* unmodified copper (111), ordered monolayer of the carboxylic acid C7HF5O2 (R-COOH → RCOO* + ½ H2, R = pentafluorophenyl): rev-vdW-DF2 (remark: not checked against measurements; a small difference, which magnifies errors) reaction energy per added molecule (on going from 2.60 to 3.04 per nm², negative if favourable) -1.7 eV, reaction energy per added molecule (on going from 3.04 to 3.64 per nm², negative if favourable) -1.5 eV
* bare W(110) slab, inhibitor layer of benzoic acid (bound by PhCOOH → C7H5O2* + ½ H2), 1.48 nm² supercell: RPBE//r²SCAN+rVV10 (remark: r2SCAN+rVV10 missed its lab check on layers' densities and losses) reaction energy per added molecule (from 0 to 0.7 per nm²) -1.72 eV, reaction energy per added molecule (from 0.7 to 1.3 per nm²) -1.83 eV, reaction energy per added molecule (from 1.3 to 2 per nm²) -1.70 eV, reaction energy per added molecule (from 2 to 2.7 per nm²) 0.72 eV